| crystal | system | method | remark | result |
|---|---|---|---|---|
| a-InGaO (In:Ga = 3:1) | In atom (neighbours O at 2.00, 2.04, 2.10 and 2.14 Å; nearest metal Ga at 3.25 Å; 2.12 Å from the defect) at an O vacancy (charge +2; the missing O was bonded to 3 In and 1 Ga; nearest metals In at 2.1 Å, In at 2.2 Å, In at 2.6 Å, Ga at 2.6 Å and In at 3.6 Å) | HSE06 on r²SCAN geometries | such values missed their lab check, which had only other elements; a learned potential made the glass | C_Q (e²qQ/h) of ¹¹⁵In -332 MHz; asymmetry parameter η of the electric field gradient tensor 0.48 |
| SiMe3(NHSiMe3) adsorbed on fluorinated bixbyite Y2O3(111), with 3.1 bridging F per nm² | adsorbed without dissociation, 0.52/nm² | ωB97M-V//r²SCAN+rVV10 | not checked against measurements | E_ads (negative for stable adsorption) -1.25 eV |